First-principles data

| formula | symmetry | case | theory | surface energy σ [J m-2] |
|---|---|---|---|---|
| Na₃MgTaO₅ | P1̄, triclinic | (122̄) slab | r²SCAN+rVV10 | 1.16 |